Compound; Symmetry; System; Theory; Remark; Result
an isolated pair of neutral H and Xe atoms; -; lowest electronic state found, relative to the separate atoms; scalar-relativistic r²SCAN; not checked against measurements; "interatomic potential energy U(r) at r = 0.6 Å 86.15 eV; interatomic potential energy U(r) at r = 0.7 Å 54.91 eV; interatomic potential energy U(r) at r = 0.8 Å 35.46 eV; interatomic potential energy U(r) at r = 0.9 Å 23.18 eV; interatomic potential energy U(r) at r = 1 Å 15.47 eV; interatomic potential energy U(r) at r = 1.1 Å 10.52 eV"
Ru(C2H5)F4_ads on ruthenium (0001); -; -; rev-vdW-DF2; -; "intra-adsorbate C–C bond length 1.52 Å; maximum Ru-F bond length within the adsorbate 2.30 Å"
wurtzite AlN; P63mc; interstitial H, net spin 0 μB at charge +1 and 1 μB at charge 0, in a metastable form at charge +1; HISS; "one charge is never the lowest (negative U); such values missed their lab check"; Franck–Condon shift dFC in charge state +1, from the geometry of charge state 0 4.04 eV
alpha-Al2O3; R-3c; F on O's site next to interstitial H, charge -2, C1 symmetry, local vibrational mode: the 3rd highest of 3, a bend or wag of H across its bonds to Al and Al; HSE06 at r²SCAN's lattice; -; harmonic vibrational frequency (80-site supercell, single k-point) 990 cm-1
AlRu; Pm-3m; step along [010] on the Al-terminated (100) surface, single-layer height, without reconstruction; DFT-PBEsol; the same calculation in r2SCAN+rVV10 missed its lab check; step formation energy β per unit length extrapolated to infinite terrace width from 6.0–14.9 Å wide terraces 318.1 meV/Å
S site substituted by OH in free-standing 2D 1T-HfS2; -; -; DFT-HSE06; "a shallow level, mostly set by the cell's size; depends on the cell's size; such values missed their lab check"; "(+/0) charge transition level above the VBM 1.93 eV; (+/0) charge transition level below the CBM 0.25 eV; (+1/0) charge transition level relative to the vacuum level -5.13 eV"
a 3-atom Sn cluster on bare cubic TaN(100), distorted; -; lowest form found, unreacted with the surface; r²SCAN+rVV10; "this method missed its lab check; the slab's magnetism may be an artefact; a soft, vacancy-free slab, unlike the real crystal"; "cluster binding energy per atom vs. separated adatoms on the surface (positive = bound) -0.08 eV; ΔE for detaching one adatom to infinite separation on the surface -0.19 eV; per-atom atomization energy of the supported cluster, to free atoms and the bare surface 3.47 eV"
t-ZrO2:Gd (P42/nmc) with 12.5% Gd on the cation sublattice and 3.12% charge-compensating V_O on the O sublattice; -; epitaxially strained to the (111) plane of the polar phase at -2% biaxial strain, in its own lowest-energy orientation, single Zr28Gd4O62 SQS; DFT-PBEsol; "not checked against measurements; the tetragonal cell is distorted, and is tetragonal only on average"; "shortest axis of the pseudocubic unit cell 5.112 Å; intermediate edge length of the pseudocubic cell 5.126 Å; largest pseudocubic lattice parameter 5.129 Å"
polar orthorhombic (Pca21) Hf0.5Zr0.5O2 with Al on 6.25% of the cation sites, Ce on 3.12% of the cation sites and compensating vacancies on 1.56% of the O sites; -; stress-free, one quasi-random Zr15Hf14Al2CeO63 cell; DFT-HSE06; not checked against measurements; "cell parameter a 5.257 Å; lattice constant b 5.038 Å; lattice constant c 5.059 Å"
gas-phase ion-pair formation e⁻ + ZrCl2(OMe)2 → ZrCl(OMe)2⁺ + Cl⁻ + e⁻; -; -; r²SCAN-D4//ωB97X-D3(BJ); not checked against measurements; 0 K thermochemical limit for the reaction 7.97 eV
cyclo[CCH2CH2CHCCH2CH2CH]* → cyclo[CCH2CH2CHCCHCH2CH]* + H* on Ir(111); -; -; harmonic transition-state theory on optB88-vdW//rev-vdW-DF2; the same calculation in rev-vdW-DF2 missed its lab check on barriers; "log10 of the forward rate constant in s⁻¹ at 200 °C 9.6; log10 of the forward rate constant in s⁻¹ at 300 °C 10.2; log10 of the forward rate constant in s⁻¹ at 400 °C 10.7; 300 °C reverse rate constant per site at unit coverages, log10(k/s⁻¹) 6.3"
HF-induced Si–C bond scission in Si(OH)2F–CH3 (low-k OSG cluster model) in water; -; 1 M etchant, 3 more waters treated explicitly, associative channel, distinct from the lowest-lying path found; ωB97M-V/C-PCM//B3LYP-D4; this method missed its lab check; Gibbs free energy barrier at 25 °C (largest rise from the reactants or any preceding minimum) 160.1 kJ mol⁻¹